Simulation summary

With r²SCAN, we obtain for cubic Sc<sub>2</sub>OsPt [Fm-3m, cubic] an imaginary dielectric function ε<sub>2</sub> (interband only) at 0.5 eV of 107, an imaginary dielectric function ε<sub>2</sub> (interband only) at 0.75 eV of 118, an imaginary dielectric function ε<sub>2</sub> (interband only) at 1 eV of 63, an imaginary dielectric function ε<sub>2</sub> (interband only) at 1.25 eV of 36, an imaginary dielectric function ε<sub>2</sub> (interband only) at 1.5 eV of 21 and an imaginary dielectric function ε<sub>2</sub> (interband only) at 2 eV of 11.